Calculated properties

CdAsP (space group I2₁2₁2₁, no. 24), P-site Si (Si(P)) by r²SCAN with HSE06 band edges -> transition level above valence band (+1/-1) 0.25 eV, transition level below conduction band (+1/-1) 0.90 eV
Pb6B10O21 (space group P-1), Cl on O's site, site 2i at 0.45 0.78 0.47 by DD-RSH-CAM (remark: further charges may be stable) -> transition level above valence band (+1/0) 4.32 eV, transition level below conduction band (+1/0) 1.20 eV, transition level above valence band (0/-1) 4.50 eV, transition level below conduction band (0/-1) 1.02 eV